Calculated properties

## elementary step CH3CH2CH2* + * → CH3CHCH2* + H* on Al3Ta(110) with Al termination
harmonic transition-state theory on r2SCAN+rVV10//rev-vdW-DF2 results
remark: the same calculation in rev-vdW-DF2 missed its lab check on barriers
log10 of the forward rate constant in s⁻¹ at 200 °C: 2.1
log10 of the forward rate constant in s⁻¹ at 300 °C: 4.1
log10 of the forward rate constant in s⁻¹ at 400 °C: 5.4
log10 of the site-normalized backward rate constant in s⁻¹ at unit coverages, 300 °C: 11.2

## bare ruthenium(0001), tetrakis(dimethylamido)hafnium adsorbed on a full inhibitor layer of pivalic acid (bound by tBuCOOH → C5H9O2* + ½ H2; 3.8 per nm²), less one molecule per cell,, 1.57 nm² cell
optB88-vdW//r2SCAN+rVV10 results
remark: not checked against measurements
adsorption energy of the intact molecule, negative when bound: -1.27 eV

## α-cristobalite SiO2(101) with 4.9 F per nm², etch step (*O)SiF3 + CH3F(g) → *OCH3 + SiF4(g) (CH3F breaking the last Si-O back bond; once the site has reacted with 2 HF), 1.63 nm² cell
RPBE//r2SCAN+rVV10 results
remark: r2SCAN+rVV10 missed its lab check on barriers
barrier height measured from the adsorbed state: 3.21 eV
ΔETS (relative to the separated reactants): 3.31 eV
ETS − E_products(ads): 3.57 eV
overall activation barrier including product desorption (maximum energy increase from any state to a subsequent one): 3.31 eV

## C_Se in free-standing monolayer 1T-HfSe2
hybrid DFT (HSE06) results
remark: a carrier spreads over the cell; such sites, shapes and spins missed their lab check
overall spin moment when the charge is -1: 1 μ_B
distance from C to the nearest Hf atom, charge state q = -1: 2.06 angstrom
C Bader charge, charge state -1: -1.75 e

## low-density a-InGaZnO4 model with ρ = 5.24 g·cm⁻³, 12 non-hydroxyl O atoms (those within 4 Å of the defect) at interstitial H (charge -1; as a hydroxyl; nearest metals Zn at 2.4 Å, In at 2.6 Å, In at 3.0 Å, Ga at 3.2 Å and Ga at 3.2 Å)
DFT (r2SCAN) results
remark: not checked against measurements; a learned potential made the glass; metals trap two of the electrons, and in HSE06 such forms are almost never as stable as charge +1; includes a lasting rearrangement of the glass; without the cell's charged background, about 0.2 eV higher per unit of positive charge
mean initial-state chemical shift in O 1s binding energy with respect to the same sites in the defect-free host: -0.03 eV

## 2H-tungsten diselenide, B interstitial (B_i), with the pure elements as reservoirs
r2SCAN+rVV10 with HSE06 band edges results
remark: a lower state may be missing; not checked against measurements
formation energy for EF in the middle of the band gap: 3.05 eV
lowest-formation-energy charge state at midgap: 0.00 e

## (0001) face of AlN with NH2 on three quarters of the surface aluminum atoms and NH3 on the remainder, after MoF6 converts one N-H* site to N-MoF5* with loss of HF, reaction MoF5* + H2 → MoHF4* + HF, 1.00 nm² cell
rev-vdW-DF2//r2SCAN+rVV10 results
remark: not checked against measurements; the adsorbed by-product has given its proton to another atom; the polar slab has an unscreened field; the precursor's own reaction is doubtful; the reference surface relaxed to a lower form
E(adsorbed products) − E(separated reactants): 0.79 eV
desorption energy E_des of the gas-phase product: 0.23 eV

## TaSi2 (space group P6222), Ni on Si's site
RPBE + defect scattering theory results
remark: not checked against measurements
Δρ0,avg/c in the dilute limit: 46.5 μΩ cm per at.%

## adsorbate-free Ge(100) with buckled Ge-Ge dimers in a p(2×2) arrangement, N atom (bonded to 2 C and Si, and to Ge of the surface) of intact adsorbed SiMe3(NMe2), coverage 0.78 per nm²
r2SCAN+rVV10 results
interatomic distance between bonded N and C atoms: 1.48 angstrom
interatomic distance between bonded N and Si atoms: 1.83 angstrom
adsorbate–surface N–Ge bond length: 2.19 angstrom
height above the topmost non-hydrogen atom of the adsorbate-free surface: 1.4 angstrom

## single In impurity atom in glassy SiOₓ with x = 1.5, charge +1, Fermi level at mid-gap, mean over cells' lowest sites
r2SCAN+rVV10 on r2SCAN geometries results
remark: not checked against measurements; the glass is a bond-switching model
solution energy referenced to bulk In: 1.06 eV
dissolution energy with respect to a free In atom: -1.58 eV

## H at the Σ11 (113)[1-10] symmetric tilt grain boundary of fcc Ir, most stable site, one solute atom per 0.86 nm²
DFT (r2SCAN) results
nearest Ir neighbour distance from the H solute: 1.76 angstrom
Bader charge on the H solute atom: -0.08 e
hydrogen solute atomic volume from Voronoi analysis: 9.2 Å^3

## amorphous indium gallium zinc oxide with an atomic ratio of In:Ga:Zn = 1:2:1, Ga atom (neighbours O at 1.88, 1.92, 1.96, 1.97 and 1.98 Å; nearest metal Ga at 2.87 Å; 4.31 Å from the defect) at an O vacancy (charge +1; the missing O was bonded to 3 In; nearest metals In at 2.0 Å, In at 2.2 Å, In at 2.8 Å, Ga at 3.3 Å and Ga at 3.9 Å)
DFT (r2SCAN) results
remark: not checked against measurements; a learned potential made the glass; this method's Ga and In couplings were 30 to 70% too small in two measured radicals; the isotropic part lacks core polarization; this form is never the stable one in HSE06
A_iso(⁶⁹Ga): 82.7 MHz
smallest-magnitude principal component of the ⁶⁹Ga HFC tensor: 81.2 MHz
intermediate-magnitude principal component of the gallium-69 hyperfine interaction: 82.0 MHz
largest-magnitude principal value of the ⁶⁹Ga hyperfine tensor: 84.8 MHz

## the transition state of the gas-phase protolysis MoOF4 + HI → MoOF3I + HF, singlet path
ωB97X-D3(BJ) results
unsigned imaginary frequency νi: 725 cm⁻¹
Hirshfeld group charge Q of the atoms originating from the first reactant: 0.04 e

## Si(100)-(2×1), with one H on each dimer atom, band of the umbrella of CH3 bonded to Si (3 modes per cell) at the reacting site after the step Si-H* + SiMe3Cl → Si-SiMe3* + HCl, 1.2 nm² cell
DFT (PBEsol) results
remark: not checked against measurements; the product may have lower forms; rough, from few k-points
total in-plane IR intensity per cell (both components added): 64 km/mol

## zinc oxide, Si-on-Zn substitution (SiZn), charge +2, no free-carrier scattering, 1e20 defects/cm³
PBEsol (partly with r2SCAN force constants) + T-matrix and Boltzmann transport results
remark: the same calculation in r2SCAN missed its lab check on dopants that give free carriers; the defect's scattering is probably a little low; the longest shear waves are probably too slow
mean phonon-defect scattering rate τ⁻¹ at a frequency of 0.5 THz: 0.023 ns⁻¹
mean phonon-defect scattering rate τ⁻¹ at a frequency of 1 THz: 0.37 ns⁻¹

## gaseous SiCl3, name: silicon trichloride
r2SCAN-D4//ωB97X-D3(BJ) results
remark: this method's mean absolute error is over its lab check's limit
adiabatic electron affinity Eea: 2.69 eV